DFT results

formula & case & method & remark & infrared intensity (per cell, field normal to the surface) [km/mol] \\
\hline
(101) surface of α-cristobalite SiO$_2$ with 4.9 Q³ silanols/nm² & band of the C-C stretch of CH3 bonded to C (mixed with the skeletal bend at C bonded to three C and Hf; one mode per cell) at the reacting site after the step O-H* + Hf(MeCp)2Me(OMe) → O-Hf(MeCp)2(OMe)* + CH4, 1.6 nm² cell & r2SCAN+rVV10 & not checked against measurements; the product may have lower forms & 0.0 \\